First-principles data

## W$_3$TaSSe$_7$ (P3m1), -1.5% uniaxial strain along [11-20]
vdW-DF-cx results
DOS within ~0.4 eV of E$_F$: 0.202 states/eV per atom

## Ru$_3$NbO$_8$ (C2/m)
SCAN results
DOS within ~0.4 eV of E$_F$: 0.631 states/eV per atom

## Ni3Pt5Si4 (C2)
LDA results
DOS within ~0.4 eV of E$_F$: 0.388 states/eV per atom

## In$_3$Sr$_7$O$_2$ (Cmmm), -2% uniaxial strain along [100]
r2SCAN results
DOS within ~0.4 eV of E$_F$: 0.383 states/eV per atom
elastic strain energy: 2.267 meV/atom
σ (uniaxial, tension positive): -1.176 GPa

## LaWO4 (C2/c)
r2SCAN results
DOS within ~0.4 eV of E$_F$: 0.409 states/eV per atom

## Mo$_4$VNb (P2$_1$/m)
vdW-DF2 results
DOS within ~0.4 eV of E$_F$: 0.589 states/eV per atom

## MnHf$_6$AsP (P$\bar{6}$), no spin
HSE06 results
DOS within ~0.4 eV of E$_F$: 0.536 states/eV per atom

## Cu$_3$AsTe$_4$ (Pmn2$_1$), +0.75% biaxial strain in the (001) plane
PBEsol+D3 results
DOS within ~0.4 eV of E$_F$: 0.497 states/eV per atom

## Al$_6$Zr$_3$HfSc$_2$ (Imm2), Imm2 order with 67% unlike pairs
r2SCAN results
DOS within ~0.4 eV of E$_F$: 0.693 states/eV per atom
configurational energy relative to the ordered Imm2 structure containing 33% unlike pairs: -6.920 meV/atom

## Mo$_5$Ge$_3$ (I4/mcm), +2.25% shear strain between [100] and [001]
HSE06 results
DOS within ~0.4 eV of E$_F$: 0.482 states/eV per atom
elastic strain energy: 2.314 meV/atom
shear stress τ: 2.222 GPa

## paramontroseite vanadium(IV) oxide, -1% uniaxial strain along [001]
LDA results
DOS within ~0.4 eV of E$_F$: 0.611 states/eV per atom
DOS spin polarization near E$_F$: 64.64 %
largest atomic spin magnetic moment: 0.980 μB

## Ag$_2$GeS$_3$ (Imm2)
WC results
DOS within ~0.4 eV of E$_F$: 0.127 states/eV per atom